| Crystal | Space group | Case | Method | Remark | Result | lab value |
|---|---|---|---|---|---|---|
| Mn2ZrWO8 | Cmmm | - | DFT-r2SCAN | not the ground state | net magnetic moment 0.7 μB/atom | - |
| Hf6Zr2N(111) | Fm-3m | 5.1 Å film | DFT-PBEsol | - | density of states within about 0.2 eV of the Fermi level 1.381 states/eV per atom | - |
| YLuCl2F4 | I4/mmm | - | DFT-r2SCAN | - | mean electron effective mass 1.05 m_e | - |
| AgSbSe3(100) | C2/m | 13.6 Å film | HSE12s | - | density of states within about 0.2 eV of the Fermi level 0.450 states/eV per atom | - |
| Mg2SnO4 | Pbam | - | WC | doubtful: it includes the strain energy of another functional's geometry | formation energy -2.3 eV/atom | - |
| CaNb2O6(010) | C2/m | 3.8 Å film | DFT-HSE06 | - | mean distance to the nearest neighbour 1.870 Å; distance between the film's outermost nuclei 2.761 Å; shortest distance between two atoms 1.777 Å | - |
| La2NbO5 | I4/m | F_i⁰, 32-atom cell | DFT-HSE06 | - | computed gap between filled and empty levels 0.000 eV | - |
| Zn4TeSe3 | I4mm | - | TASK | - | mean electron effective mass 0.33 m_e | - |
| BaMgAg2In(100) | I-4m2 | 9.0 Å film | DFT-HSE06 | - | work function 3.2 eV | - |
| perovskite RbCuF3 | I4/mcm | - | vdW-DF3-opt2 | - | density of states within about 0.2 eV of the Fermi level 0.250 states/eV per atom | - |
| MnCoP6 | C2/m | - | DFT-r2SCAN | - | density of states within about 0.4 eV of the Fermi level 0.271 states/eV per atom; spin polarisation near the Fermi level -90.21 %; largest spin moment on one atom 2.167 μB | - |
| HfTaS3Se | Pm | - | DFT (LDA) | doubtful: it includes the strain energy of another functional's geometry | formation energy -1.3 eV/atom | - |
| Sc3SnN2 | P63/mmc | Sn_i⁰, 36-atom cell, from the pure elements | MACE-MPA-0 (machine-learned potential) | - | formation energy 4.7 eV | - |
| Mg3RhAg2(10-10) | P-3m1 | 7.8 Å film | mTASK | - | work function 3.3 eV | - |
| baddeleyite TiO2(010) | - | 7.3 Å film | DFT-PBEsol | - | ionization energy 5.7 eV | TiO2 (phase not stated): ionisation energy 7.3 eV |
| La2NiCdSb4 | P-4m2 | - | DFT-PBEsol | - | density of states within about 0.4 eV of the Fermi level 0.442 states/eV per atom | - |
| K2LiCrF6 | Fm-3m | Tl_K, 1 in 8 | DFT-HSE06 | - | computed widest gap near the Fermi level 5.255 eV; computed gap between filled and empty levels 5.255 eV; net spin moment of the cell 12 μB; largest spin moment on one atom 2.855 μB | - |
| rock-salt YN | Fm-3m | O substituting for N, 1 in 16 | DFT (LDA) | - | computed gap between filled and empty levels 0.000 eV | - |
| Y2RuAgC | P4/mmm | Zr_Y, 1 in 12 | DFT-PBEsol | - | substitution energy 0.2 eV | - |
| LaTiSb2 | P4/nmm | - | DFT-HSE06 | - | density of states within about 0.4 eV of the Fermi level 0.499 states/eV per atom | - |
| Ba2CaBiO6 | R-3 | (11-20) surface, 6.1 Å film | HISS | doubtful: it includes the strain energy of another functional's geometry | surface energy 0.8 J/m2 | - |
| CdHgTe2 | Pm | Ga_Hg (site 1 of 3), 1 in 6 | DFT (LDA) | doubtful: it includes the strain energy of another functional's geometry | substitution energy 0.3 eV | - |
| RhNi4Cu4 | I4/mmm | - | r2SCAN+rVV10 | - | density of states within about 0.2 eV of the Fermi level 1.056 states/eV per atom; spin polarisation near the Fermi level -57.35 %; largest spin moment on one atom 0.612 μB | - |
| Y2Sc2Ag7Hg | P1 | - | DFT-r2SCAN | - | density of states within about 0.4 eV of the Fermi level 0.333 states/eV per atom | - |
| Ta3MoAs3P | Cm | Va_Ta⁰ (site 1 of 3), 24-atom cell | rev-vdW-DF2 | - | density of states within about 0.4 eV of the Fermi level 0.369 states/eV per atom | - |
| CaTl2O4 | Cmcm | Mg_Ca, 1 in 6 | DFT-r2SCAN | - | substitution energy 1.9 eV | - |
| CsNaHgTe2 | I-4m2 | - | DFT-PBEsol | - | formation energy -0.7 eV/atom | - |
| CuGaGe(110) | F-43m | 8.2 Å film | DFT-HSE06 | - | work function 4.5 eV | - |
| KIrF6(11-20) | R-3m | 11.4 Å film | DFT-HSE06 | - | computed band gap 1.5 eV | - |
| GeSi3 | I-42d | - | PET-OMat-S (machine-learned potential) | - | volume 21 Å³/atom | - |
| WGeSi | I4mm | Va_W⁰ (next to 5 Ge and 5 Si), 36-atom cell | OFR2 | - | density of states within about 0.4 eV of the Fermi level 0.228 states/eV per atom | - |
| La6BiSe5 | C2/m | - | DFT-PBEsol | without LO-TO splitting | highest zone-center phonon frequency 192 cm-1 | - |